r²SCAN+rVV10 and HSE06 predicts that K6MnTe4 [P63mc] has a maximum polar-mode LO frequency ω_LO of 189 cm-1.
r2SCAN predicts that Sc₄BiS₂ [#63] has a √⟨u_a²⟩ of S at 298 K of 0.078 Å, a b-axis RMS displacement of S at 298 K of 0.080 Å and a square root of the c-axis mean-square displacement (MSD) of S at 298 K of 0.079 Å.
r2SCAN gives BaLaAlO₄ [#19] (remark: without LO-TO splitting) a highest phonon wavenumber at q = 0 (without LO–TO splitting) of 792 cm-1.
r2SCAN predicts that rock-salt indium arsenide has a maximum phonon energy of 21 meV.
HSE06+SOC gives AgAsSe₂ [#166] an intrinsic Seebeck coefficient at 300 K of -97 μV K⁻¹, an intrinsic Seebeck coefficient at 600 K of -56 μV K⁻¹ and an intrinsic Seebeck coefficient at 900 K of -44 μV K⁻¹.
HSE06 predicts that Cs₃Er₂I₉ [#194] has an electronic contribution to the dielectric constant of 3.52, a real part of the refractive index of 1.88, a double refraction of 0.012, a below-bandgap Fresnel reflectance of 0.093 and an electronic polarizability of 68.4 Å³ per formula unit.
r²SCAN+U predicts that Ag₂NiF₄ [#55] has a one-dimensional rms displacement of Ag atoms at 298 K of 0.129 Å, a one-dimensional rms displacement of Ni atoms at 298 K of 0.094 Å and a one-dimensional rms displacement of F atoms at 298 K of 0.122 Å.
HSE06 predicts that delafossite YbAgO₂ has an electronic contribution to the dielectric constant of 4.34, a real part of the refractive index of 2.08, a double refraction of 0.069, a below-bandgap Fresnel reflectance of 0.124 and an electronic polarizability of 7.95 Å³ per formula unit.
r²SCAN+SOC predicts that AgBi₂InS₅ [#36] (remark: The undoped crystal's own electrons and holes change the coefficient by 10 μV/K or more up to 10¹⁸ per cm³ at 900 K, and the second set's often at heavier doping and lower temperature too. Those values hang on the gap, and on giving electrons and holes the same relaxation time. r2SCAN usually makes a gap too narrow. HSE06 gives these bands a gap of 1.51 eV) has an undoped electrical conductivity over relaxation time along the a axis at 600 K of 0.0011 ×10¹⁸ per Ω m s, an undoped electrical conductivity over relaxation time along the a axis at 900 K of 0.044 ×10¹⁸ per Ω m s, a b-axis electrical conductivity per relaxation time σ/τ of the undoped material at 600 K of 0.00011 ×10¹⁸ per Ω m s, a b-axis electrical conductivity per relaxation time σ/τ of the undoped material at 900 K of 0.0043 ×10¹⁸ per Ω m s, an undoped conductivity σ along lattice vector c divided by scattering time τ at 600 K of 0.00018 ×10¹⁸ per Ω m s and an undoped conductivity σ along lattice vector c divided by scattering time τ at 900 K of 0.0055 ×10¹⁸ per Ω m s.
r2SCAN predicts that barium hexafluoroplumbate [#148] has a Fröhlich coupling constant α for electrons of 5.21, a polaron binding energy for electrons of 193 meV, a m*_pol (electron) of 3.5 mₑ and a mean LO phonon frequency ω_LO of 34 meV.
r²SCAN+rVV10 predicts that Ba4SrS5 [Immm] (at 300 K) has an a-axis lattice thermal conductivity of a single 100 nm grain of 3.0 W m-1 K-1, an intragranular κ_lat along the b axis (grain size 100 nm) of 2.9 W m-1 K-1 and a phonon thermal conductivity in the c direction inside one 100 nm grain of 2.1 W m-1 K-1.
r²SCAN+SOC gives mobile electrons in GaC₄N₂H₄Cl₃ [#15] a thermoelectric power at 300 K and a carrier density of 1e+18 cm⁻³ of -686 μV K⁻¹, a thermoelectric power at 300 K and a carrier density of 1e+19 cm⁻³ of -488 μV K⁻¹, a thermoelectric power at 300 K and a carrier density of 1e+20 cm⁻³ of -290 μV K⁻¹ and a thermoelectric power at 300 K and a carrier density of 1e+21 cm⁻³ of -95 μV K⁻¹.